DFT results

gaseous LuF2⁻, singlet, anion of: lutetium difluoride
functional: ωB97X-D3(BJ)
distance from central Lu to ligand F: 1.998 Å
F-Lu-F bond angle: 116 degrees